Computed values

Formula  Space group  System  Method  Result  measured
selenium  C2/m  -  DFT (PBEsol)  D_calc 5.992 g cm⁻³; average nearest-neighbor distance 2.663 angstrom; cell length a 6.725 angstrom; cell length b 3.801 angstrom; unit-cell edge length c 5.138 angstrom; cell angle beta (conventional cell) 91.16 degrees  Se (metallic, P3121): density 4.79 g/cm³ (298 K)
TaV3Si3Ge  Pm  -  DFT (PBEsol)  D_calc 7.338 g cm⁻³; average nearest-neighbor distance 2.524 angstrom; cell length a 4.691 angstrom; cell length b 3.018 angstrom; unit-cell edge length c 7.842 angstrom; cell angle beta (conventional cell) 90.08 degrees  -
P5Br2  R-3m  -  PBE+D3(BJ)  D_calc 3.927 g cm⁻³; average nearest-neighbor distance 2.479 angstrom; cell length a 3.370 angstrom; unit-cell edge length c 40.59 angstrom; mean bond length between the Br site and its 3 nearest neighbours 2.749 angstrom  -
manganese zinc chloride MnZnCl4  Cmmm  -  DFT (PBE)  D_calc 3.209 g cm⁻³; average nearest-neighbor distance 2.464 angstrom; cell length a 8.586 angstrom; cell length b 8.655 angstrom; unit-cell edge length c 3.651 angstrom; mean bond length between the Cl site and its 3 nearest neighbours 2.528 angstrom  -
Cd3MgSe2Te2  P3m1  -  DFT (PBE)  D_calc 4.982 g cm⁻³; average nearest-neighbor distance 2.728 angstrom; cell length a 4.502 angstrom; unit-cell edge length c 14.71 angstrom; mean bond length between the Mg site and its 4 nearest neighbours 2.789 angstrom  -
CuAlAsCl  R3m  -  PBE+D3(BJ)  D_calc 4.827 g cm⁻³; average nearest-neighbor distance 2.477 angstrom; cell length a 3.058 angstrom; unit-cell edge length c 25.61 angstrom; mean bond length between the Cl site and its 3 nearest neighbours 2.430 angstrom  -
vanadium mononitride  P63/mmc  optimized from the NiAs prototype  DFT (PBE)  D_calc 6.195 g cm⁻³; average nearest-neighbor distance 2.070 angstrom; cell length a 2.753 angstrom; unit-cell edge length c 5.304 angstrom; shortest V nearest-neighbor distance 2.070 angstrom  VN (phase not stated): density 6.13 g/cm³ (cubic)
AsAlB2N4  P3m1  -  PBE+D3(BJ)  D_calc 3.800 g cm⁻³; average nearest-neighbor distance 1.708 angstrom; cell length a 2.714 angstrom; unit-cell edge length c 24.60 angstrom; average As-site bond length (first coordination sphere) 2.092 angstrom  -